| formula | symmetry | theory | calculated band gap [eV] |
|---|---|---|---|
| AlPd3 | Pm-3m, no. 221 | LAK | 0.0 |